DFT results

crystal & space group & case & theory & remark & surface energy σ [J m-2] \\
\hline
hafnium niobium silicide (HfNb$_{2}$Si$_{2}$) & #127 & (101) surface plane, 10.8-Å-thick slab & DFT-HSE06 & doubtful: it includes the strain energy of another functional's geometry & 2.9 \\
Ba-Ni-Ga compound BaNiGa$_{2}$ & #166 & (11$\bar{2}$0) surface plane, 10.4-Å-thick slab & DFT-r2SCAN & - & 0.8 \\
Rh-Pt compound RhPt & #166 & (10$\bar{1}$1) surface plane, 4.7-Å-thick slab & DFT-HSE06 & doubtful: it includes the strain energy of another functional's geometry & 2.1 \\
cesium zinc indium phosphide (CsZnInP$_{2}$) & #12 & (010) surface plane, 6.2-Å-thick slab & BEEF-vdW & doubtful: it includes the strain energy of another functional's geometry & 0.5 \\
BaIr2Sn2 & Fddd & (010) surface, 11.5 Å film & DFT-HSE06 & doubtful: it includes the strain energy of another functional's geometry & 1.0 \\
Ta-Mo compound Ta$_{3}$Mo & #51 & (100) surface plane, 6.9-Å-thick slab & optPBE-vdW & doubtful: it includes the strain energy of another functional's geometry & 2.6 \\
iridium antimonide (IrSb) & #194 & (11$\bar{2}$0) surface plane, 8.0-Å-thick slab & r2SCAN+SOC & doubtful: it includes the strain energy of another functional's geometry & 1.1 \\
Sc-Pd-Ga compound ScPd$_{7}$Ga$_{2}$ & #139 & (100) surface plane, 4.0-Å-thick slab & DFT-PBEsol & - & 1.7 \\
copper vanadium oxide (CuVO$_{3}$) & #8 & (010) surface plane, 9.4-Å-thick slab & DFT (LDA) & doubtful: it includes the strain energy of another functional's geometry & 1.0 \\
Gd-Au-Sn compound Gd$_{2}$Au$_{2}$Sn & #127 & (100) surface plane, 3.9-Å-thick slab & PBEsol+SOC & - & 1.2 \\
barium manganese germanide (BaMn$_{2}$Ge$_{2}$) & #139 & (100) surface plane, 8.1-Å-thick slab & DFT-PBEsol & - & 1.0 \\
lanthanum nickel gallium silicide (La$_{2}$NiGaSi$_{2}$) & #44 & (010) surface plane, 8.4-Å-thick slab & DFT-r2SCAN & doubtful: it includes the strain energy of another functional's geometry & 1.4 \\
Mo-Rh compound MoRh$_{4}$ & #87 & (110) surface plane, 4.3-Å-thick slab & DFT-PBEsol & - & 3.1 \\
dimagnesium carbide(111) surface & #225 & 12.5-Å-thick slab & DFT-r2SCAN & - & 1.0 \\
Nb$_{4}$GaC$_{2}$P(11$\bar{2}$0) surface & #187 & 6.4-Å-thick slab & DFT-HSE06 & doubtful: it includes the strain energy of another functional's geometry & 2.7 \\
Ca3Mg4Y2 & P-3m1 & (10-10) surface, 9.5 Å film & HISS & doubtful: it includes the strain energy of another functional's geometry & 0.9 \\
Mg-Pd-Ga compound MgPdGa & #189 & (10$\bar{1}$0) surface plane, 14.9-Å-thick slab & DFT-r2SCAN & - & 1.1 \\
Ti-Mo compound TiMo$_{8}$ & #12 & (100) surface plane, 6.0-Å-thick slab & PET-OMat-S (machine-learned potential) & - & 3.0 \\
W-Mo compound W$_{5}$Mo$_{7}$ & #12 & (100) surface plane, 20.0-Å-thick slab & DFT-PBEsol & - & 3.3 \\
Cs-Sn-Bi compound CsSnBi & #186 & (11$\bar{2}$0) surface plane, 9.2-Å-thick slab & DFT-r2SCAN & - & 0.3 \\
rhodium zinc antimonide (RhZnSb) & #216 & (110) surface plane, 17.1-Å-thick slab & PET-OMat-S (machine-learned potential) & - & 0.8 \\
RbNiInCl6 & P312 & (11-20) surface, 12.7 Å film & DFT-HSE06 & - & 0.2 \\
hafnium arsenide (HfAs) & #63 & (001) surface plane, 17.5-Å-thick slab & DFT-r2SCAN & - & 1.8 \\
Nb-Sn compound Nb$_{2}$Sn & #139 & (001) surface plane, 18.1-Å-thick slab & MACE-MPA-0 (machine-learned potential) & - & 2.8 \\
MnSnSb$_{2}$O$_{8}$(010) surface & #65 & 6.8-Å-thick slab & DFT-HSE06 & not the ground state; doubtful: it includes the strain energy of another functional's geometry & 0.5 \\
Sr-Au-Zn-Ga compound SrAu$_{2}$ZnGa & #119 & (100) surface plane, 12.9-Å-thick slab & DFT-PBEsol & - & 0.9 \\
La$_{6}$PAs$_{5}$(010) surface & #12 & 12.9-Å-thick slab & DFT-PBEsol & - & 1.2 \\
SrCF & C2/m & (010) surface, 8.1 Å film & vdW-DF3-opt1 & doubtful: it includes the strain energy of another functional's geometry & 0.8 \\
Mg-Co compound Mg$_{4}$Co & #15 & (001) surface plane, 7.8-Å-thick slab & DFT-PBEsol & - & 0.9 \\
vanadium aluminum germanide (V$_{8}$AlGe$_{2}$) & #12 & (110) surface plane, 7.9-Å-thick slab & DFT-HSE06 & doubtful: it includes the strain energy of another functional's geometry & 2.8 \\
Y-Pt-Bi compound Y$_{2}$Pt$_{2}$Bi & #127 & (100) surface plane, 11.8-Å-thick slab & DFT-PBEsol & - & 1.3 \\
L12 ScRh$_{3}$(111) surface & - & 6.7-Å-thick slab & PET-OMat-S (machine-learned potential) & - & 1.7 \\